Calculated properties

compound & case & method & remark & C 1s BE (vs. E$_{vac}$ of the adsorbate-free surface, one-point calibration to experiment) [eV] \\
\hline
amorphous SiO2 with 2.1 OSiMe3 and 2.1 OH per nm² & surface C atom (bonded to 3 H, and to Mo of the adsorbate; 1.0 Å below the adsorbate-free surface's top heavy atom) beside reacted MoF6 (split into CH3F5Mo (with CH3 from the slab, with no bond to the surface) and F (on Si)), adsorbate coverage of 0.69 per nm² & PBEsol ΔSCF on r2SCAN+rVV10 geometries & its lab check passed, but had no case like this; one small patch, and a learned potential made the glass; the surface is metastable, as it has a lower form; other products may be lower & 289.27 \\